rhombohedral Y6WS12 in R-3, rhombohedral, biaxially strained by -2.4% in the (0001) plane | DFT-PBEsol | CBM effective mass 0.61 m_e